Compound & Symmetry & Theory & Fröhlich α (electrons) & Electron-polaron binding energy Eb [meV] & Electron-polaron mass m_pol [m0] & Fröhlich polaron coupling constant for holes & Hole-polaron binding energy Eb [meV] & Effective mass of the hole polaron [m0] \\
\hline
tetragonal LaYZn2As2O2 & No. 99 & DFT (r2SCAN) & 0.827 & 29 & 0.30 & 1.20 & 43 & 0.54 \\